Computed values

BeF7N (Cmc2_1) was studied in the Bethe-Salpeter equation for an X-ray absorption spectrum (on r2SCAN's bands), where its cross-section at the first peak of the Be K edge by the Bethe-Salpeter equation equals 11.4 Mb.